DFT results

Ge$_{2}$BiGaTe$_{5}$ (space group P3m1) (+1% uniaxial strain along [1-100]) was studied in DFT-LDA, where its calculated band gap equals 0.00 eV.

Within DFT (PBEsol), lithium metagermanate (space group Cmc2$_{1}$) is found to have a ΔH$_{f}$ of -2.05 eV per atom.